Calculated properties

| formula | space group | case | functional | lattice strain Δd/d0 of the (0001) planes [%] |
|---|---|---|---|---|
| ordered MoSSe0.5Te0.5 | P3m1 | (0001) in-plane biaxial strain of -2.4% | PBE+D3(BJ) | 0.941 |
| ordered In0.25Ga0.25Al0.5P | R3m | (0001) in-plane biaxial strain of -2% | GGA-PBEsol | 1.137 |